Computed values

[DFT-r2SCAN] Ti2PtSi2(100) surface in P4/mbm, 6.2 Å film: theoretical band-gap energy = 0.00 eV
[DFT-r2SCAN] LaPdCd(10-10) surface in P-62m, 19.8 Å film: theoretical band-gap energy = 0.00 eV